Calculated properties

- CrTe (space group Fm-3m), (100) surface: r2SCAN meta-GGA surface energy σ 0.4 J m⁻²
- RbK5Si6B18 (100) (space group No. 8): r2SCAN meta-GGA (remark: may be polar) surface energy σ 1.4 J m⁻²
- thallium bismuth selenide (0001) (space group No. 194): r²SCAN+rVV10 surface energy σ 0.3 J m⁻²
- NiO (space group Fm-3m), (100) surface: r²SCAN+U surface energy σ 1.1 J m⁻²
- BaSrAlTaO6 (100) (space group No. 216): r2SCAN meta-GGA surface energy σ 1.3 J m⁻²
- CrV2O7 (space group C2/c), (53-1) surface: r2SCAN meta-GGA surface energy σ 0.5 J m⁻²
- Mn3Pd (20-25) (space group No. 166): r2SCAN meta-GGA surface energy σ 1.5 J m⁻²
- Lu3MgZrN5 (11-20) (space group No. 156): r2SCAN meta-GGA surface energy σ 2.4 J m⁻²
- Zr6Nb3C2N7 (space group R-3m), (10-11) surface: r2SCAN meta-GGA surface energy σ 2.2 J m⁻²
- TlGaAs2 (110) (space group No. 122): r²SCAN+rVV10 surface energy σ 0.6 J m⁻²
- Ba2Sr2MnFeTaWO12 (0001) (space group No. 146): r2SCAN meta-GGA surface energy σ 1.1 J m⁻²
- HfW4C5 (10-13) (space group No. 194): r2SCAN meta-GGA surface energy σ 3.4 J m⁻²
- La2MoO6 (space group P-3c1), (10-12) surface: r2SCAN meta-GGA surface energy σ 0.6 J m⁻²
- SrNiPd4 (21-31) (space group No. 187): r2SCAN meta-GGA surface energy σ 1.4 J m⁻²
- L21 Fe2TiAl (331): r2SCAN meta-GGA surface energy σ 2.2 J m⁻²
- SnGeS3 (space group P21/c), (110) surface: r²SCAN+rVV10 surface energy σ 0.2 J m⁻²